First-principles data

When tetragonal Ag2BeSiS4 (No. 121) is calculated with HSE06, the net spin moment is 0.00 μB/atom.
We ran HSE06 on NaSbSe2 (R-3m) and found that its calculated lowest direct bandgap is 1.38 eV and its bandgap calculated with spin–orbit coupling (SOC) is 1.07 eV. In the lab, NaSbSe2 (Fm-3m) shows a band gap of 1.3 eV (298 K, approximate).
When orthorhombic tungsten monoboride (WB) (No. 62) is calculated with PBEsol, harmonic, the lowest non-acoustic phonon frequency at Γ using the PBEsol functional (negative values denote imaginary modes) is 90 1/cm, the ω_max(Γ) (PBEsol, no NAC) is 699 1/cm, the min ωph(q) over cell-doubling q (PBEsol, < 0 if imaginary) is 28 1/cm, the PBEsol minimum phonon frequency ω_min (negative if imaginary, otherwise set to 0) is 0 1/cm, the maximum lattice vibrational frequency at the PBEsol level is 713 1/cm and the mean vibrational frequency calculated with the PBEsol functional is 362 1/cm.
We ran r2SCAN+rVV10 on Bi3InTe4 (Pm) and found that its density ρ is 7.67 g/cm³, its ΔE vs. competing phases is 29 meV per atom, its crystal binding energy relative to isolated atoms is 2.79 eV per atom and its density of states at the Fermi level is 0.15 per eV per atom.